DFT results

Calculations on beta-NaFeO2-type zinc germanium nitride with DFT-LDA (remark: doubtful: it includes the strain energy of another functional's geometry) yield an enthalpy of formation of -0.48 eV/atom.
With r²SCAN+D3(BJ)-ATM, we obtain for monoclinic TiSe₂O₆ in P2₁/c (biaxially strained by +1.5% in the (100) plane) a calculated band gap of 2.94 eV.
Calculations on LiSe2NbO7 in Cmcm with DFT-LDA (remark: doubtful) yield an electron band mass of 1.38 mₑ.
Calculations on SnGe3Si2N8 in Pm with DFT (PBE) yield a minimum distance from N to its nearest neighbors of 1.702 Å and a longest N bond length in the first coordination shell of 2.033 Å.
Calculations on monoclinic SnGe₃Se₂S₂ in Pm with DFT (PBEsol) yield a hole effective mass (harmonic mean over directions) of 0.390 mₑ.
With AM05, we obtain for orthorhombic ordered Ge₀.₇₅Si₀.₂₅O₂ in Cmmm (biaxially strained by +1.5% in the (100) plane) a calculated minimum vertical band gap of 1.259 eV.
With DFT (PBEsol), we obtain for tetragonal Hf₈N₅ in P-4m2 (uniaxial strain ∥ [001]: +3.6%, transverse dimensions constant) a N(E) within ~0.4 eV of EF of 0.432 states/eV per atom and an axial stress under uniaxial loading (tensile positive) of 11.46 GPa.
With r2SCAN meta-GGA, we obtain for AgInSe2 in I41/amd a N(E) within ~0.2 eV of EF of 0.223 states/eV per atom and an E − E(I-42d) of 92.15 meV atom⁻¹.
With HSE06@PBE, we obtain for GeSi4C5 in Cm (+3% uniaxial strain along [010]) a calculated band gap of 2.10 eV.
Calculations on HfTi3Si3Ge in Pm (+2% uniaxial strain along [001]) with rev-vdW-DF2 yield a calculated band gap of 0.00 eV.
When AgMgF3 (Pm-3m) is measured, a = 3.918 Å (cubic perovskite). Calculations on cubic perovskite AgMgF₃ with r2SCAN meta-GGA yield a ρ of 5.289 g/cm³, an average nearest-neighbour interatomic distance of 2.112 Å, a lattice parameter along the a axis of 3.902 Å and an Ag-site bond length averaged over the 12 nearest neighbours of 2.759 Å.
Calculations on monoclinic ordered Si₂.₅Ge₀.₅P₄ in Pm (biaxially strained by -3% in the (010) plane) with DFT (PBE) yield a mean atomic volume of 19.7 Å³/atom.
Calculations on tetragonal MgMnTe₂ in P-4m2 with TPSS yield a magnetization M of 0.00 μB/atom.
With DFT (PBE), we obtain for PtNi3Al4 in Pm an enthalpy of formation of -0.66 eV/atom.
With DFT (PBE), we obtain for Na4SSe in Amm2 a hole effective mass (harmonic mean over directions) of 0.472 mₑ.
With PBE+D3(BJ), we obtain for 1T-HfSe2 in P-3m1 a mean atomic volume of 24.2 Å³/atom.